Computed values

| Crystal | Space group | System | Theory | Result |
|---|---|---|---|---|
| Zr2MnCo6Sn3 | Immm, No. 71 | - | DFT (PBEsol) | DOS within ~0.4 eV of E_F 0.553 states/eV per atom; spin polarization ratio near the Fermi energy 3.34 %; Voigt–Reuss–Hill shear modulus 82.51 GPa; Young's modulus E in the Hill approximation 214.1 GPa; largest local magnetic moment (spin contribution) 3.319 μ_B; Poisson's ratio (Hill) 0.297 |
| TiMo3Se2Te6 | P3m1, No. 156 | - | optB88-vdW | DOS within ~0.4 eV of E_F 0.325 states/eV per atom |
| Mg2NiAl3 | P6_3/mmc, No. 194 | - | WC | DOS within ~0.4 eV of E_F 0.327 states/eV per atom |
| ZrTi3N2 | Imma | - | HSE06 hybrid DFT | DOS within ~0.4 eV of E_F 0.355 states/eV per atom |
| BaCaMo4O8 | Amm2 | - | AM05 | DOS within ~0.4 eV of E_F 0.320 states/eV per atom |
| Co4Ni2Pt3 | C2/m | - | r2SCAN+rVV10 | DOS within ~0.4 eV of E_F 0.832 states/eV per atom; spin polarization ratio near the Fermi energy -63.63 %; largest local magnetic moment (spin contribution) 2.078 μ_B; mixing enthalpy with respect to P-3m1 Ni2Pt and P-3m1 Co2Pt -13.40 meV per atom |
| CrNi2Pd | P4/mmm, No. 123 | - | DFT (PBEsol) | DOS within ~0.4 eV of E_F 1.237 states/eV per atom; spin polarization ratio near the Fermi energy 64.39 %; maximum zone-centre vibrational frequency of the computational cell 291.4 cm-1; largest local magnetic moment (spin contribution) 2.330 μ_B |
| Cu2CdSnSe2Te2 | Fmm2, No. 42 | - | DFT-LDA | DOS within ~0.4 eV of E_F 0.145 states/eV per atom |
| MnPt2Ni9 | P-3m1 | - | r2SCAN meta-GGA | DOS within ~0.4 eV of E_F 0.826 states/eV per atom; spin polarization ratio near the Fermi energy -60.29 %; maximum zone-centre vibrational frequency of the computational cell 283.8 cm-1; largest local magnetic moment (spin contribution) 3.806 μ_B; mixing enthalpy with respect to Pm-3m MnNi3 and Pm-3m PtNi3 -4.402 meV per atom |
| Se | I4/mmm, No. 139 | - | vdW-DF-cx | DOS within ~0.4 eV of E_F 0.602 states/eV per atom; maximum zone-centre vibrational frequency of the computational cell 269.1 cm-1 |
| Ir2Rh2Cu | Cm, No. 8 | - | r2SCAN meta-GGA | DOS within ~0.4 eV of E_F 1.011 states/eV per atom; maximum zone-centre vibrational frequency of the computational cell 222.9 cm-1 |
| Ta2NbOs3Rh6 | C2/m, No. 12 | - | r2SCAN meta-GGA | DOS within ~0.4 eV of E_F 0.656 states/eV per atom; maximum zone-centre vibrational frequency of the computational cell 239.0 cm-1; mixing enthalpy with respect to P4/mmm TaOsRh2 and P4/mmm NbOsRh2 -0.077 meV per atom |
| Sr2Ir2CdSi | P4mm | - | r2SCAN meta-GGA | DOS within ~0.4 eV of E_F 0.252 states/eV per atom; maximum zone-centre vibrational frequency of the computational cell 392.1 cm-1 |
| BaSr2ZrAl2O9 | P-3m1, No. 164 | -1% biaxial strain in the (0001) plane | DFT-LDA | DOS within ~0.4 eV of E_F 0.628 states/eV per atom |
| Ti2Ni2Pd | C2/m, No. 12 | - | SOGGA11 | DOS within ~0.4 eV of E_F 0.936 states/eV per atom; maximum zone-centre vibrational frequency of the computational cell 284.7 cm-1 |
| LaMn2Ge2N | Cmmm, No. 65 | - | DFT-LDA | DOS within ~0.4 eV of E_F 0.826 states/eV per atom; largest local magnetic moment (spin contribution) 1.712 μ_B |